Computed values

Task: estimate the r2SCAN meta-GGA result for HfS₈Ti₄ [R-3m, rhombohedral].
Answer: d(log moment)/d(log volume) 7.58 and hydrostatic bulk modulus 75.3 GPa